First-principles data

HSE06 run on orthorhombic SnSrO₃ (space group Pnma, no. 62) finished: computed band gap = 3.53 eV [expt.: band gap 3.93 eV]
r2SCAN run on In₆Co₂Mg₃Rb (space group P6/mmm, no. 191) finished: E_f = -0.10 eV/atom
r2SCAN run on ordered ZrSb₀.₅P₀.₅ (space group P6₃/mmc, no. 194) finished: computed band gap = 0.00 eV
r2SCAN run on Be₄Cl₃F₅ (space group P1, no. 1) finished: E_f = -2.78 eV/atom
r²SCAN+rVV10 run on VMnNi2Sb2 (space group P21/m) finished: atomic volume = 16.1 Å3/atom
r2SCAN run on PdRh₂Zr₆ (space group I4/mcm, no. 140) finished: E_f = -0.55 eV/atom
HSE06 run on LuAsO₃ (space group P2₁/m, no. 11) finished: magnetic moment = 0.00 Bohr magnetons per atom
PBE run on orthorhombic AlSmO₃, nonmagnetic calculation finished: E_f = -3.25 eV/atom [expt.: AlSmO3 (perovskite, Pnma): formation enthalpy -1790 kJ/mol, or -3.7104 eV/atom (298 K)]
r²SCANh run on Zr₂LuO₅F (space group P3m1, no. 156) finished: computed minimum direct energy gap = 5.49 eV, theoretical density = 7.42 g/cm3, energy relative to competing phases = 75 meV per atom
r2SCAN run on Fe₂K₃S₄ (space group P2₁/m, no. 11) finished: highest magnetic moment on any atom = 3.39 μB, saturation magnetic polarisation Js = 0.00 T, energetic preference for ferromagnetism over the lowest-lying alternative ordering = -160 meV per magnetic atom
r²SCAN+U run on Mn2FeOF5 (space group P-421m) finished: highest magnetic moment on any atom = 4.24 μB, saturation magnetic polarisation Js = 0.00 T, energetic preference for ferromagnetism over the lowest-lying alternative ordering = -81.9 meV per magnetic atom
r2SCAN run on Pd₃K₂Se₄ (space group Fmmm, no. 69) finished: theoretical density = 5.07 g/cm3, energy relative to competing phases = -44 meV per atom, cohesive energy (E_coh) = 3.49 eV/atom
HSE06 run on Fr2NaLuCl6 (space group Fm-3m) finished: computed band gap = 6.73 eV
r2SCAN run on VCl₂ (space group Pbcn, no. 60) finished: highest magnetic moment on any atom = 2.45 μB, saturation magnetic polarisation Js = 0.00 T, energetic preference for ferromagnetism over the lowest-lying alternative ordering = -11.9 meV per magnetic atom
r2SCAN run on La₂Na₂O₂Br₅ (space group C2/m, no. 12) finished: E_f = -2.44 eV/atom
r2SCAN run on LuCo4B (space group P6/mmm) finished: highest magnetic moment on any atom = 1.96 μB, saturation magnetic polarisation Js = 0.78 T, Fermi-level spin polarization magnitude = 53 %, energetic preference for ferromagnetism over the lowest-lying alternative ordering = 4 meV per magnetic atom [expt.: saturation moment per atom 0.357 μB]
r2SCAN run on CaLa3Bi3Te (space group P4/mmm) finished: magnetic moment = 0.00 Bohr magnetons per atom
r²SCAN linear response, Monte Carlo run on Pd₂RbF₅ (space group Imma, no. 74) finished: antiferromagnetic ordering temperature T_N from linear-response exchange parameters = 47 K
r²SCANh run on BaZrB₂O₆ (space group R3̄m, no. 166) finished: E_f = -3.20 eV/atom
r2SCAN run on NiGdBC (space group P4/nmm, no. 129) finished: computed band gap = 0.00 eV
r2SCAN run on Nb₂AcYO₈ (space group C2, no. 5) finished: theoretical density = 6.37 g/cm3, energy relative to competing phases = 35 meV per atom, cohesive energy (E_coh) = 7.01 eV/atom
r2SCAN run on Cs6HgBiF2 (space group Fm-3m) finished: magnetic moment = 0.10 Bohr magnetons per atom
r²SCAN+rVV10 run on Pt₂YGe (space group P6₃/mmc, no. 194) finished: theoretical density = 12.45 g/cm3, cohesive energy (E_coh) = 6.19 eV/atom, total DOS at the Fermi energy = 0.42 per eV per atom
r2SCAN run on Be₃LiH₇ (space group C2, no. 5) finished: magnetic moment = 0.00 Bohr magnetons per atom